SmPdP [P6₃/mmc]; r²SCAN; atomic volume 19.6 Å3/atom
Sr₃CuMnO₆ [C2/c]; r2SCAN+U (remark: without LO-TO splitting); highest-frequency Γ mode without LO–TO splitting 621 cm-1
ZnCN₂ [I4̄2d]; r²SCAN (remark: without LO-TO splitting); highest-frequency Γ mode without LO–TO splitting 2108 cm-1
Sn₃As₄ [P4̄3m], n-type carriers; r2SCAN with spin–orbit coupling (remark: The undoped crystal's own electrons and holes change the coefficient by 10 μV/K or more up to 10¹⁸ per cm³ at 900 K, and the second set's often at heavier doping and lower temperature too. Those values hang on the gap, and on giving electrons and holes the same relaxation time. r2SCAN usually makes a gap too narrow. HSE06 gives these bands a gap of 1.09 eV); peak τ-scaled power factor σS²/τ at 300 K 9.2 ×10¹⁰ W/(m K² s); peak τ-scaled power factor σS²/τ at 600 K 33 ×10¹⁰ W/(m K² s); peak τ-scaled power factor σS²/τ at 900 K 66 ×10¹⁰ W/(m K² s)
wurtzite BeS [P6₃mc]; r²SCAN; E_above_hull 8 meV atom⁻¹; cohesive energy 4.59 eV atom⁻¹; mass density 2.36 g cm⁻³; vs measured: BeS (F-43m): cohesive energy 824 kJ/mol (heats of formation); BeS (cubic, F-43m): density 2.37 g/cm³ (theoretical density)
full-Heusler Fe₂TiGe [Fm3̄m]; r²SCAN; one-dimensional r.m.s. amplitude of vibration of iron atoms at 298 K 0.054 Å; one-dimensional r.m.s. amplitude of vibration of titanium atoms at 298 K 0.054 Å; one-dimensional r.m.s. amplitude of vibration of germanium atoms at 298 K 0.056 Å
MgMnB₂O₅ [P1̄]; r2SCAN+U and HSE06; frequency of the most intense IR-active phonon 1400 cm-1; highest infrared intensity among the vibrational modes 1880 km/mol; ΣI_IR 7080 km/mol; maximum polar-mode LO frequency ωLO 1547 cm-1
langasite-type La₃Ga₅HfO₁₄, at 300 K; r²SCAN; 50% thermal conductivity accumulation frequency at 100 nm grain size 61 cm-1; 90% thermal conductivity accumulation frequency at 100 nm grain size 283 cm-1
Sr₆TiO₈ [Fm3̄m], at 300 K; r²SCAN; frequency ω at which the normalized cumulative κL reaches 50% 55 cm-1; frequency ω at which the normalized cumulative κL reaches 90% 166 cm-1
YTa₇O₁₉ [P6̄c2]; r²SCAN; average linear thermal expansion coefficient at 1000 K 7.3 ppm/°C; average linear thermal expansion coefficient at 1300 K 7.4 ppm/°C
SrCaCo(PO4)2 [P-1], at 300 K; r2SCAN+U; lattice thermal conductivity κL of an individual 100 nm crystallite along the a axis 1.6 W/mK; intragrain lattice thermal conductivity along b for a grain size of 100 nm 1.7 W/mK; lattice thermal conductivity κL of an individual 100 nm crystallite along the c axis 1.5 W/mK
In₂HfTeO₈ [Cmmm]; r²SCAN; static relative permittivity 19.5
VSb2O5 [Pnma], at 600 K; r2SCAN+U; median phonon mean free path for heat conduction 5.1 nm; thermal-conductivity-weighted median phonon group velocity 2.0 km s⁻¹; median heat-carrier lifetime 2.9 ps
Cu2RhF6 [Pnnm]; r²SCAN; one-dimensional r.m.s. amplitude of vibration of copper atoms at 298 K 0.107 Å; one-dimensional r.m.s. amplitude of vibration of rhodium atoms at 298 K 0.090 Å; one-dimensional r.m.s. amplitude of vibration of fluorine atoms at 298 K 0.125 Å
Nb5Si3 [I4/mcm]; r²SCAN; temperature derivative of thermal pressure in the a direction at 300 K 3.6 MPa/K; b-axis thermal pressure coefficient at 300 K 3.6 MPa/K; c-axis thermal pressure coefficient at 300 K 3.5 MPa/K
Ge₈Se₇S [P1̄], at 600 K; r2SCAN+rVV10; κ-weighted median phonon group velocity for transport along the most conductive direction 1.5 km s⁻¹; median phonon lifetime (heat-carrying modes, κ_max direction) 7.9 ps
cubic Sr₂FeMoO₆; r²SCAN; NN Mo–O separation 1.93 Å; NN Fe–O separation 2.01 Å; NN Sr–O separation 2.79 Å
CuZn₂F₆ [P4₂/mnm]; r2SCAN and HSE06; optical dielectric constant 2.38; ionic dielectric constant ε_ion 4.81; refraction index 1.54; birefringence magnitude 0.012; reflectance R (hν < Eg) 0.046; electronic polarizability 7.70 Å³ per formula unit
BaLaCuSe₃ [Cmcm]; HSE06 with spin–orbit coupling; intrinsic Seebeck coefficient at 900 K with DOS scattering -900 uV/K
Hf₂ON₂ [I4/mmm]; r²SCAN; explicit (electron-phonon) part of the temperature derivative of the energy gap at 300 K -0.20 meV/K; constant-volume zero-point band-gap renormalisation -229 meV; phonon-induced band gap shift at 300 K (fixed lattice, including zero-point motion) -260 meV
Ag₂Hf(BO₃)₂ [C2/m], n-type carriers; r2SCAN with spin–orbit coupling; 300 K Seebeck coefficient when doped to 1e+18 carriers per cubic centimeter -386 uV/K; 300 K Seebeck coefficient when doped to 1e+19 carriers per cubic centimeter -197 uV/K; 300 K Seebeck coefficient when doped to 1e+20 carriers per cubic centimeter -61 uV/K
CaMnB₂O₅ [P2₁/c]; HSE; optical dielectric constant 2.96; refraction index 1.72; birefringence magnitude 0.048; reflectance R (hν < Eg) 0.070; electronic polarizability 9.23 Å³ per formula unit
CsTmS₂ [R3̄m], n-type carriers; HSE; 300 K Seebeck coefficient when doped to 1e+18 carriers per cubic centimeter -505 uV/K; 300 K Seebeck coefficient when doped to 1e+19 carriers per cubic centimeter -309 uV/K; 300 K Seebeck coefficient when doped to 1e+20 carriers per cubic centimeter -132 uV/K; 300 K Seebeck coefficient when doped to 1e+21 carriers per cubic centimeter -34 uV/K
P₂S₇ [P2₁/c], at 300 K; r2SCAN+rVV10; 50% thermal conductivity accumulation frequency at 100 nm grain size 40 cm-1; 90% thermal conductivity accumulation frequency at 100 nm grain size 208 cm-1